Calculated properties

| formula | system | theory | energy gap between the two lowest electronic configurations found at 1.6 Å [eV] | energy gap between the two lowest electronic configurations found at 1.8 Å [eV] | energy gap between the two lowest electronic configurations found at 2 Å [eV] |
|---|---|---|---|---|---|
| isolated Re⁰–Ir⁰ atom pair | lowest of the calculated electronic states | scalar-relativistic r2SCAN | 0.05 | 0.02 | 0.43 |